Computed values

Q: What does TPSS give for the neutral antimony vacancy in hexagonal CaCuSb (P6$_{3}$/mmc) (24-atom cell)?
A: The density of states within about 0.4 eV of the Fermi level is 0.231 states/eV per atom.

Task: estimate the PBEsol result for hexagonal La$_{2}$PdSi$_{3}$ (P6/mmm).
Answer: density of states within about 0.4 eV of the Fermi level 0.434 states/eV per atom

Task: estimate the MS-PBEl result for silicon substituting for gallium in trigonal PtAuGa$_{2}$ (P-3m1) (5.56% Si).
Answer: density of states within about 0.4 eV of the Fermi level 0.350 states/eV per atom

Q: What does PBEsol give for Mg2InY3Zn3 (Amm2)?
A: The density of states within about 0.4 eV of the Fermi level is 0.644 states/eV per atom and the energy of mixing from MgYZn and InYZn in the P-62m structure is -25.59 meV/atom.

Task: estimate the rMS-RPBEl result for neutral nickel on the tin site in cubic HfRhNiSn (F-43m) (32-atom cell).
Answer: density of states within about 0.4 eV of the Fermi level 0.718 states/eV per atom

Task: estimate the vdW-DF-cx result for silicon substituting for germanium in orthorhombic YPt$_{2}$Ge (Pnma) (1 in 8).
Answer: density of states within about 0.4 eV of the Fermi level 0.362 states/eV per atom

Q: What does LDA give for orthorhombic Ta$_{5}$Nb$_{3}$N$_{8}$ (Amm2)?
A: The density of states within about 0.4 eV of the Fermi level is 0.192 states/eV per atom.

Task: estimate the HSE06 result for hexagonal Hf$_{6}$HgBi$_{2}$ (P-62m).
Answer: density of states within about 0.4 eV of the Fermi level 0.420 states/eV per atom

Q: What does rVV10 give for TaWV2S8 (Pmm2)?
A: The density of states within about 0.4 eV of the Fermi level is 0.471 states/eV per atom, the spin polarisation near the Fermi level is -11.75 % and the largest spin moment on one atom is 1.035 μB.

Q: What does r2SCAN give for gallium substituting for titanium in tetragonal Ti$_{2}$Ag (I4/mmm) (1 in 18)?
A: The density of states within about 0.4 eV of the Fermi level is 0.696 states/eV per atom.

Q: What does MGGAC give for lead substituting for bismuth (7-fold site) in hexagonal La$_{3}$HfBi$_{5}$ (P6$_{3}$/mcm) (10% Pb)?
A: The density of states within about 0.4 eV of the Fermi level is 0.352 states/eV per atom.

Task: estimate the HSE06 result for rhombohedral Cr$_{2}$MoVO$_{6}$ (R3) (remark: doubtful: it relaxed to a cell whose proportions differ from the given one's by over 8%).
Answer: density of states within about 0.4 eV of the Fermi level 0.000 states/eV per atom and largest spin moment on one atom 2.513 μB

Task: estimate the r2SCAN result for oxygen substituting for nitrogen in rhombohedral Co$_{3}$GaN (R-3m) (1 in 7).
Answer: density of states within about 0.4 eV of the Fermi level 0.483 states/eV per atom, spin polarisation near the Fermi level -51.38 %, net spin moment of the cell 22.35 μB and largest spin moment on one atom 1.091 μB

Task: estimate the r2SCAN+D3(BJ)-ATM result for Sr2PdGe2 (C2/m).
Answer: density of states within about 0.4 eV of the Fermi level 0.496 states/eV per atom

Q: What does HSE06 give for SrPdAgSi2 (I-4m2)?
A: The density of states within about 0.4 eV of the Fermi level is 0.341 states/eV per atom.

Q: What does r2SCAN give for arsenic substituting for tantalum in B1 TaC (1 in 27)?
A: The density of states within about 0.4 eV of the Fermi level is 0.266 states/eV per atom.

Task: estimate the PBEsol result for gallium substituting for gold (site 3 of 3) in hexagonal Au$_{5}$Ag (P-6m2) (5% Ga) (remark: doubtful: the k-mesh, or the interpolation on it, may be too coarse).
Answer: density of states within about 0.4 eV of the Fermi level 0.324 states/eV per atom

Task: estimate the r2SCAN result for Ti2Pd3Au4 (C2/m).
Answer: density of states within about 0.4 eV of the Fermi level 0.484 states/eV per atom

Task: estimate the r2SCAN result for monoclinic Hf$_{3}$Ta$_{4}$NbC$_{8}$ (P2/m).
Answer: density of states within about 0.4 eV of the Fermi level 0.263 states/eV per atom

Task: estimate the LDA result for rhombohedral Ba$_{4}$IrS$_{6}$ (R-3c) (remark: doubtful: the average over energy may be far from the value at the Fermi level itself, and can even change the other way).
Answer: density of states within about 0.4 eV of the Fermi level 0.588 states/eV per atom

Task: estimate the PBEsol result for Ru substituting for Rh (next to 12 Rh) in Rh3Pd (P4/mmm) (1 in 24).
Answer: density of states within about 0.4 eV of the Fermi level 1.395 states/eV per atom

Task: estimate the r2SCAN+D3(BJ) result for a neutral Hf vacancy (site 2 of 4) in Hf4SSe6Te (P3m1) (36-atom cell).
Answer: density of states within about 0.4 eV of the Fermi level 0.239 states/eV per atom

Q: What does PBEsol give for a neutral oxygen self-interstitial in rhombohedral Zr$_{4}$O (R-3) (30-atom cell)?
A: The density of states within about 0.4 eV of the Fermi level is 0.637 states/eV per atom.

Q: What does HSE06 give for the neutral fluorine vacancy in monoclinic Cs$_{2}$TaF$_{2}$Br$_{4}$ (C2/m) (36-atom cell)?
A: The density of states within about 0.4 eV of the Fermi level is 0.297 states/eV per atom.